DFT results

With r²SCAN+rVV10, we obtain for an individual Pt adatom on Pt(111) with a 25% monolayer coverage of N (remark: the program warned about an electronic state; the added element's arrangement is assumed) an adatom–N bond length (shortest) at the most stable site of 1.88 angstrom, an adsorption height at the most stable site, measured from the clean surface's topmost atom of 0.91 angstrom, a Bader partial charge at the energetically preferred site of 0.29 e and an absolute value of the Hirshfeld-projected spin moment on the adatom, most stable site of 0.00 μ_B. Calculations on single-atom Hf on monolayer h-BN with r²SCAN+rVV10 yield an adatom–N bond length (shortest) at the most stable site of 2.54 angstrom, an adsorption height at the most stable site, measured from the clean surface's topmost atom of 2.13 angstrom, a Bader partial charge at the energetically preferred site of 0.42 e and an absolute value of the Hirshfeld-projected spin moment on the adatom, most stable site of 1.26 μ_B. With r²SCAN+rVV10, we obtain for a single Mg adatom on clean AlN(10-10) a nearest-neighbour distance to N at the saddle point for the most facile hop of 2.17 angstrom, a saddle-point height over the outermost atom of the clean surface, lowest-energy hopping path of 1.61 angstrom, an atoms-in-molecules (AIM) charge at the saddle point of the minimum-barrier hop of 0.90 e and an absolute Hirshfeld spin moment of the adatom at the saddle point of the easiest hop of 0.11 μ_B.